Computed values

With MACE-MPA-0 (machine-learned potential), we obtain for the (11-20) face of SnBa2Te3 [P-3m1] (t_film = 9.5 Å) an E_surf of 0.34 J m⁻².

Calculations on the (001) face of Sn2Au2Sr3 [C2/m] (t_film = 22.7 Å) with HSE06 yield a work function φ of 3.40 eV.

Calculations on the point defect Ge_Au in delta-SnAu (sublattice concentration 1/16) with BEEF-vdW yield a mean density of states in a window of roughly ±0.4 eV centred on E_F of 0.373 states/eV per atom.

With PBEsol, we obtain for the point defect O_i^{0} in Zn2Cd2SeTe3 [Pm] (simulation box of 32 atoms) a calculated largest energy gap near the Fermi level of 0.817 eV and a calculated occupied-unoccupied gap of 0.817 eV.

Calculations on AuCo4Ru4 [I4/mmm] with PBEsol yield a formation energy from the elements of 0.22 eV per atom.

With PET-MAD-S 1.6 (machine-learned potential), we obtain for a neutral Ta-on-Mo antisite (site 1 of 4) in TaMo15 [Pm-3m] (32-atom cell, Ta-rich) a ΔE_f of -0.51 eV.

With PET-MAD-S 1.6 (machine-learned potential), we obtain for the point defect Pb_Se^{0} (next to 6 Pb) in SnPb4S3Se2 [Imm2] (pure-element reservoirs, 30-atom supercell) a ΔE_f of 2.94 eV.

With PBEsol, we obtain for the (11-20) face of Cd3MgSTe3 [R3m] (t_film = 11.2 Å) an electron affinity (EA) of 4.04 eV.

With LDA, we obtain for the (100) surface of Ru2O5 [C2/m] (7.7 Å film) (remark: doubtful: it includes the strain energy of another functional's geometry) an E_surf of 0.92 J m⁻².

With vdW-DF-C09, we obtain for the (10-10) face of CuRh3 [R-3m] (t_film = 7.7 Å) (remark: doubtful: it includes the strain energy of another functional's geometry) an E_surf of 2.93 J m⁻².

With HSE06, we obtain for the point defect Co_Mo in D019 Ir3Mo (16.7% Co doping) a mean density of states in a window of roughly ±0.4 eV centred on E_F of 0.412 states/eV per atom, a near-E_F spin polarization of -11.44 %, a M_tot per cell of 3.198 μ_B and a maximum spin magnetic moment on a single atom of 2.490 μ_B.

Calculations on Ga2AuZr [P4/mmm] with r2SCAN+SOC yield a mean density of states in a window of roughly ±0.4 eV centred on E_F of 0.361 states/eV per atom.

Calculations on the (110) face of Al5Sc4Mg [P4/mmm] (t_film = 6.7 Å) with PBEsol yield a work function φ of 3.90 eV.

Calculations on a neutral Al-on-Ga antisite (site 3 of 3) in GaAlPSb [P3m1] (48-atom cell, from the pure elements) with TM (remark: doubtful: it includes the strain energy of another functional's geometry) yield a ΔE_f of 0.02 eV.

Calculations on Pt3TeS4Se [R3] with vdW-DF-cx (remark: doubtful: it includes the strain energy of another functional's geometry) yield a formation energy from the elements of -0.38 eV per atom.

With PBEsol, we obtain for the (100) surface of GaAl3BAs5 [Imm2] (3.9 Å film) a calculated direct gap E_g,dir of 1.274 eV.